Computed values

Formula	System	Method	Remark	Quadrupole coupling C_Q of ⁷¹Ga [MHz]
amorphous form of InGaZnO4	Ga atom (bonded to 5 O; to 6 O without the defect; 3.65 Å from the defect) at an O vacancy holding two H (charge 0; as two H on metals; the missing O was bonded to 1 Ga and 3 Zn; nearest metals Zn at 1.7 Å, Zn at 1.9 Å, Zn at 2.5 Å, Ga at 3.1 Å and In at 3.4 Å)	HSE06 on r2SCAN geometries	such values missed their lab check; a learned potential made the glass	15.4